First-principles data

## TiN(100) (clean surface), reaction RuCp2 → C10H9Ru* + H* (by C-H scission, with the H going to the surface's N; RuCp2 = bis(cyclopentadienyl)ruthenium) at a full inhibitor layer of trimethoxy(propyl)silane (bound by Si(nPr)(OMe)3 → SiC5H13O2* + CH3O*; 1.7 per nm²), slab cell with a surface area of 1.78 nm²
r²SCAN+rVV10 results
Bader partial charge on the reacting Ti atom in the transition-state structure: 1.86 e
Bader partial charge on the reacting N atom in the transition-state structure: -1.73 e
Bader partial charge on the reacting C atom in the transition-state structure: -0.40 e
Bader partial charge on the reacting H atom in the transition-state structure: 0.36 e